Q: What does MACE-MPA-0 (machine-learned potential) give for TiO2 (Fd-3m) (-2.4% biaxial strain in the (001) plane)?
A: The energy relative to the unstrained cell is 3.500 meV/atom and the mean in-plane stress, positive in tension is -0.912 GPa.

Q: What does PET-MAD-S 1.6 (machine-learned potential) give for Cd4SSeTe2 (Pm, No. 6) (remark: without LO-TO splitting)?
A: The top optical phonon is 251 cm⁻¹.